Simulation summary

- hafnium(IV) carbide in Fm-3m, cubic, solute Sn atoms, rich limits set by the pure elements or spontaneous vacancies, ignoring other compounds: PBEsol on r²SCAN geometries (remark: the same calculation in r2SCAN missed its lab check; this route is in doubt) equilibrium activation energy of diffusion by Hf vacancies, from its most stable site (Hf-rich) 12.40 eV, equilibrium activation energy of diffusion by Hf vacancies, from its most stable site (C-rich) 11.18 eV